Ti3As (Pm-3n) was studied in DFT (PBE), where its energy of formation equals -0.50 eV per atom.